[r2SCAN] amorphous InGaZnO4 (cooled at 270 K/ps), O atom (bonded to 1 In, 1 Ga and 1 Zn; 3.47 Å from the defect) at interstitial H (charge +1; as a hydroxyl; nearest metals Ga at 2.3 Å, Zn at 2.5 Å, Zn at 2.6 Å, Ga at 2.6 Å and Zn at 2.8 Å) (remark: such values missed their lab check; a learned potential made the glass; includes a lasting rearrangement of the glass): C_Q (e²qQ/h) of ¹⁷O = 4.34 MHz, η (EFG) = 0.52